Calculated properties

Calculations on a neutral S monovacancy (next to 3 Nb) in WNbS<sub>4</sub> in P-6m2 (24-atom supercell, elemental reference states) with DFT-LDA (remark: doubtful: it includes the strain energy of another functional's geometry) yield a formation energy of 3.0 eV.